We ran r²SCAN on a (100)-oriented film of zirconium ruthenium silicide ZrRu₂Si₂ (thickness t ≈ 8 Å (ordered-cell indices), Ni substitution at the outermost Ru sites) and found that its magnetic moment per atom is 0.08 μB per atom.

When Fe10CoNi (P-1) is calculated with HSE06, the magnetic moment per atom is 2.64 μB per atom.

When the (100) facet of orthorhombic Cr₅Co intermetallic (Cmmm) (4.0 Å slab) is calculated with PBEsol (remark: doubtful), the magnetic moment per atom is 0.39 μB per atom.

When the (110) surface of Ti2FeIr (Fm-3m) (6.4 Å film) is calculated with r2SCAN+SOC (remark: doubtful), the magnetic moment per atom is 0.11 μB per atom.